Calculated properties

formula, space group, system, functional, remark, result
wurtzite zinc oxide, "P6_3mc, No. 186", "H_i-Ag_Zn associate, charge 0, atom: O with 1 H at 0.98 Å and 3 Zn at 2.03 to 2.05 Å, 1.0 Å from the defect", DFT-r2SCAN, -, net Bader charge on O in the ground state -1.25 e; Bader charge difference Δq of O (defective minus pristine crystal) 0.02 e
gas-phase reaction Be(OEt)2 → BeH(OEt) + MeCHO, -, -, transition-state theory on r2SCAN-D4//PBE0-D3(BJ), not checked against measurements; the saddle lies below the separated products, log10 of the high-pressure-limit rate constant in s⁻¹ at 200 °C -6.6; log10 of the high-pressure-limit rate constant in s⁻¹ at 300 °C -3.0; log10 of the high-pressure-limit rate constant in s⁻¹ at 400 °C -0.5
gas-phase reaction AlH2(OtBu) → AlH2(OH) + Me2C=CH2, -, -, r2SCAN-D4//PBE0-D3(BJ), not checked against measurements, single-step barrier height in enthalpy at 298 K 224.6 kJ mol⁻¹
tetragonal (P42/nmc) Hf0.5Zr0.5O2 with Gd on 12.5% of the cation sites and Ta on 12.5% of the cation sites, -, "stress-free, one quasi-random Hf12Zr12Gd4Ta4O64 cell", DFT-HSE06, "not checked against measurements; the tetragonal cell is distorted, and is tetragonal only on average", average ion-clamped dielectric constant ε∞ 4.57